compound  theory  result
Ti2Se(100) covered by fcc Co(110)  r2SCAN+rVV10  ideal work of separation 3.82 J/m^2; d_min (film–substrate) 2.43 Å; CPD 0.85 eV
Ti2AlN(0001) covered by Mo2N(100)  r2SCAN+rVV10  ideal work of separation 5.02 J/m^2; d_min (film–substrate) 1.95 Å; CPD -0.84 eV
R-3m CuInO2(01-12) on 4H SiC(10-10)  r2SCAN+rVV10  ideal work of separation 2.53 J/m^2; d_min (film–substrate) 1.64 Å; dipole-induced potential shift at the interface -1.29 eV
P63/mmc CuScO2(10-10) on P63/mmc GaSe(0001)  r2SCAN+rVV10  ideal work of separation 0.33 J/m^2; d_min (film–substrate) 3.13 Å; dipole-induced potential shift at the interface 0.02 eV